{"compound": "orthorhombic KNa5(O2)3", "space_group": "Amm2", "method": "DFT-r2SCAN", "theoretical density [g/cm3]": 2.64, "decomposition energy ΔEd (compound minus competing phases) [meV/atom]": 24, "cohesive energy per atom [eV atom⁻¹]": 3.11}
{"compound": "hexagonal ZnSi2", "space_group": "P63/mmc", "method": "r²SCAN+D4", "theoretical density [g/cm3]": 2.92, "decomposition energy ΔEd (compound minus competing phases) [meV/atom]": 297, "density of states at the Fermi energy [per eV per atom]": 0.19}